According to PBE0-D3(BJ)//ωB97X-D3(BJ), the gas-phase dissociative electron attachment e⁻ + GaH(OiPr) → GaH + OiPr⁻ (remark: not checked against measurements) has an E<sub>th</sub> (thermochemical, 0 K) of 0.72 eV.

At the rev-vdW-DF2//r²SCAN+rVV10 level, atomic N adsorbed on amorphous SiO2 with 4.1 Si-CH3 per nm² (coverage 0.69 per nm²) (remark: not checked against measurements; one small patch, and a learned potential made the glass; at best metastable, as a reacted form is lower in r2SCAN+rVV10; a bond of the surface opens) shows a binding energy to the surface (negative if bound) of -1.28 eV and an adsorption energy using one-half the total energy of free N<sub>2</sub> as the zero of 3.87 eV.

According to r²SCAN on HSE06 geometries, B on Si's site next to B on Si's site in 4H-SiC in P63mc (4H polytype, charge -1, spin 1/2, on the hexagonal site of Si and the hexagonal site of Si, about C1 symmetry, nucleus: B with 4 C at 1.67 to 1.79 Å, part of the defect, 1.67 Å from the atom with the most spin) (remark: in a test radical the isotropic part was over 25% off the all-electron value) has an isotropic component of the boron-11 hyperfine interaction of -23.2 MHz and a ¹¹B anisotropic hyperfine constant b (A∥ = a + 2b) of 1.54 MHz.

According to r²SCAN ΔSCF on r²SCAN+rVV10 geometries, a C atom (bonded to 2 C and N) of intact adsorbed aniline on F-terminated m-HfO<sub>2</sub>(-111) (18.3 F nm⁻²) (surface coverage 0.76 nm⁻²) (remark: its lab check passed, but had no case like this; the surface is metastable, as it has a lower form; a bond of the surface opens) has a C 1s core ionization energy (relative to the vacuum level of the surface with no adsorbate, calibrated using one experimental peak) of 292.14 eV.

According to HSE, P on S's site in free-standing monolayer 1T-HfS2 (remark: a charge is only barely stable) has a most stable charge state for E<sub>F</sub> at midgap of -1 e, a highest thermodynamically stable charge state of 2 e and a lowest thermodynamically stable charge state of -1 e.

According to ωB97M-V//ωB97X-D3(BJ), the gas-phase dissociative electron attachment e⁻ + CuH(vtms) → Cu(vtms) + H⁻ (vtms: vinyltrimethylsilane) (remark: not checked against measurements) has an E<sub>th</sub> (thermochemical, 0 K) of 2.81 eV.

According to r²SCAN, interstitial H near the interface of monoclinic ZrO2(001) on amorphous SiO2 (6.3 Å into the amorphous SiO2 from interface 1, bonded to 1 O at charge +1, bonded to 1 Si at charge -1) (remark: one site in one model; a metastable level in HSE06; the same calculation in HSE06 missed its lab check) has a CTL (+1/0) relative to the m-ZrO<sub>2</sub> VBM of 3.77 eV.

According to ωB97M-V/C-PCM//B3LYP-D4 with no outer waters and a literature proton hydration energy, the deprotonation of [Ru(HSO<sub>4</sub>)(H<sub>2</sub>O)<sub>5</sub>]²⁺ in water to give [Ru(SO<sub>4</sub>)(H<sub>2</sub>O)<sub>5</sub>]⁺ and H⁺ (ligand, in any protonation state: sulfate) (remark: the same calculation in ωB97M-V/SMD missed its lab check) has a pKa value at 25 °C of -15.8.

According to HSE06 on r²SCAN geometries, a Zn atom (bonded to 4 O and 1 H; to 4 O without the defect; 1.65 Å from the defect) at interstitial H (charge -1; as H on metal; nearest metals Zn at 1.6 Å, Zn at 1.7 Å, In at 2.9 Å, In at 3.1 Å and Zn at 3.3 Å) in amorphous indium gallium zinc oxide with an atomic ratio of In:Ga:Zn = 2:1:3 (remark: such values missed their lab check; a learned potential made the glass; usually not the lowest form at this charge) has a ⁶⁷Zn NMR quadrupolar coupling parameter C_Q of 15.3 MHz.

According to r²SCAN+rVV10 on rescaled r²SCAN geometries, oxygen trapped by the nitrogen vacancy in Ta<sub>2</sub>N in P-31m (energetically preferred N site, 6 Ta in the coordination shell of O) (remark: not checked against measurements) has an E<sub>b</sub> of interstitial O to the vacancy (no ZPE, E<sub>b</sub> > 0 for attraction) of 1.87 eV and an O–vacancy binding energy (relative to interstitial O, positive for attraction, with r2SCAN ZPE correction) of 1.87 eV.

At the HSE06 (relaxed in HSE06) level, an O vacancy with two H inside, in amorphous InGaZnO (cation ratio In:Ga:Zn = 1:3:2) (remark: a learned potential made the glass; not checked against measurements) shows a spread (1σ) over sites in the reaction energy per H of H<sub>2</sub> gas filling the vacancy, with charge 0 empty and 0 filled and the Fermi energy at the CBM of 0.08 eV and a spread (1σ) over sites in the reaction energy per H of H<sub>2</sub> gas filling the vacancy, with charge +2 empty and 0 filled and the Fermi energy at the CBM of 0.30 eV.

At the RPBE ΔSCF on r²SCAN+rVV10 geometries level, a C atom (bonded to 3 H and C; one of 6 alike) of gaseous bis(tert-butylimido)bis(dimethylamido)tungsten (W(NtBu)2(NMe2)2) (isolated molecular species) (remark: its lab check passed, but lacked some of these elements) shows a C 1s ionization potential (IP, relative to vacuum, aligned to one experimental line) of 289.81 eV and a C 1s CLS relative to C coordinated to 4 H in an isolated CH<sub>4</sub> molecule of -1.03 eV.

At the RPBE//rev-vdW-DF2 level, the reaction SiClN(CH3)2* → N(CH3)2* + SiCl* on Si-terminated C54-TiSi2(111) (remark: not checked against measurements) shows a ΔE<sub>r</sub> (each adsorbed species calculated separately) of 0.31 eV.

At the rev-vdW-DF2//r²SCAN+rVV10 level, the reaction H* + H* → H2(g) (recombinative desorption) with one atom from each of two neighbouring top atoms that aren't dimerised (GeH-H and GeH-H) on H-covered Si(001)-2×1, with its top three layers of Ge (in-plane supercell area 2.36 nm²) (remark: r2SCAN+rVV10 missed its lab check on barriers; a lower path may exist) shows an E<sub>a</sub> of 1.98 eV and an energy barrier of the reverse surface reaction, from adsorbed products of 2.16 eV.

At the HSE level, MoSi2-type AlAu<sub>2</sub> (r2SCAN-optimized geometry) (remark: the lattice has imaginary phonons at 295 K in one or more functionals) shows a product of bulk resistivity and electron mean free path for current along a, with constant mean free path of 9.83 ×10⁻¹⁶ Ω m², a ρλ along the c axis at constant λ of 14.9 ×10⁻¹⁶ Ω m² and a resistivity × mean free path (constant MFP, based on direction-averaged conductivity) of 11.1 ×10⁻¹⁶ Ω m².

According to CCSD(T)//PBE0-D3(BJ), the gas-phase reaction SiMe3(NMe2) + HF → SiMe3F + HNMe2 (remark: not checked against measurements; the barrier from the reactants' complex may be much higher) has a one-step barrier height in enthalpy at 298 K with respect to the free reactants of 17.1 kJ/mol.

At the DD-RSH-CAM level, interstitial As in α-Si3N4 in P31c (remark: a lower state may be missing; this method missed its lab check on levels) shows a ZPL energy for electron capture by the +1 charge state of 3.94 eV, a reorganisation energy λ for electron capture by a centre of charge +1 of 1.55 eV, an average phonon energy ⟨ħω⟩ for electron trapping at a defect of charge +1 of 64 meV, a lower-bound Huang-Rhys factor for capture of an electron by the defect with charge +1 of 24.3, a classical barrier for electron capture by multiphonon emission at a center of charge +1 of 0.92 eV and a luminescence peak if a centre of charge +1 captures an electron radiatively of 2.39 eV.

At the a mean-field microkinetic model on rev-vdW-DF2 (worse than guessing on published processes) level, thermal ALD of Rh on Rh(111) from RhCl3, then NH3 (doses: 10 Pa for 2 s then 100 Pa for 10 s, with 5 s purges) (remark: this model missed its lab check; depends on steps whose barriers are unknown; no growth of Rh; that may be false, as this functional puts deposition too far uphill; growth may be false, as a reactant would probably just condense) shows a net Rh growth per cycle at 100 °C of 0.00 atoms/nm².

According to transition-state theory on r²SCAN-D4//PBE0-D3(BJ), the gas-phase reaction As(OEt)3 + HF → AsF(OEt)2 + EtOH (remark: not checked against measurements; the barrier from the reactants' complex may be much higher) has a log10(k<sub>obs</sub>/s⁻¹) under pseudo-first-order conditions, 100 Pa co-reactant, 200 °C of -1.7, a log10(k<sub>obs</sub>/s⁻¹) under pseudo-first-order conditions, 100 Pa co-reactant, 300 °C of -1.0 and a log10(k<sub>obs</sub>/s⁻¹) under pseudo-first-order conditions, 100 Pa co-reactant, 400 °C of -0.5.

At the scalar-relativistic r²SCAN level, an isolated neutral N–Ti atom pair (best candidate found for the electronic ground state) shows an energy difference ΔE between the second-lowest and lowest electronic configurations found at a separation of 0.6 Å of 0.85 eV, an energy difference ΔE between the second-lowest and lowest electronic configurations found at a separation of 0.7 Å of 0.08 eV, an energy difference ΔE between the second-lowest and lowest electronic configurations found at a separation of 0.8 Å of 0.05 eV, an energy difference ΔE between the second-lowest and lowest electronic configurations found at a separation of 0.9 Å of 0.30 eV, an energy difference ΔE between the second-lowest and lowest electronic configurations found at a separation of 1 Å of 0.66 eV and an energy difference ΔE between the second-lowest and lowest electronic configurations found at a separation of 1.1 Å of 0.87 eV.

At the transition-state theory on rev-vdW-DF2//r²SCAN+rVV10 level, the reaction MoCl5 → MoCl4* + Cl* at a full inhibitor layer of (dimethylamino)trimethylsilane (bound by SiMe3(NMe2) + H* → SiC3H9* + C2H7N; 3.0 per nm²), less one molecule per cell, on m-ZrO<sub>2</sub>(-111) hydroxylated with 4.5 bridging OH nm⁻² (in-plane cell area 1.33 nm², pressure of the gas 10 Pa) (remark: not checked against measurements; with estimated vibrations) shows a log10 of the rate constant from the adsorbed state in s⁻¹ at 400 °C of 9.4.

At the r²SCAN level, K<sub>Ge</sub> in ordered Ge<sub>0.25</sub>Si<sub>0.75</sub> in P-4m2 (ordered alloy) (remark: this charge state isn't settled; may be far off, from a poor partition) shows a QTAIM charge of the K atom with the defect in the +1 charge state of 0.73 e and a QTAIM charge of the K atom with the defect in the -1 charge state of 0.72 e.

According to transition-state theory on r²SCAN+rVV10, the reaction SiMe2Cl2 → SiC2H6* + Cl* + Cl* (SiMe2Cl2 = dichlorodimethylsilane) on clean Ru(0001) surface (in-plane cell area 1.01 nm², pressure of the gas 10 Pa) (remark: this method missed its lab check on sticking probabilities; with estimated vibrations) has a log10 of the first-order pre-exponential factor for reaction of the adsorbed species in s⁻¹ at 250 °C of 12.3 and a log10 of the rate constant from the adsorbed state in s⁻¹ at 250 °C of 7.6.

At the r²SCAN level, an In atom (bonded to 5 O; 2.49 Å from the defect) at an O vacancy holding two H (charge 0; as two H on metals; the missing O was bonded to 1 Ga and 3 Zn; nearest metals Zn at 1.7 Å, Zn at 1.9 Å, Zn at 2.5 Å, Ga at 3.1 Å and In at 3.4 Å) in amorphous InGaZnO<sub>4</sub> (remark: not checked against measurements; a learned potential made the glass; with the core hole its sign may differ) shows an In 1s binding energy shift in the initial-state approximation, relative to the In mean in the pristine film of 0.33 eV and an initial-state indium 1s core-electron binding energy minus that of the same atom without the defect of 0.01 eV.